Simulation summary

Crystal; Case; Functional; Remark; ⁷¹Ga C_Q [MHz]
amorphous indium-gallium oxide (1:2 In:Ga); "Ga atom (bonded to 4 O; 3.36 Å from the defect) at interstitial H (charge -1; as H on metal; nearest metals Ga at 1.5 Å, Ga at 2.5 Å, Ga at 3.0 Å, Ga at 3.1 Å and Ga at 3.3 Å)"; HSE06 on r2SCAN geometries; "such values missed their lab check; a learned potential made the glass; usually not the lowest form at this charge; the sign means little, as η is near 1"; -12.5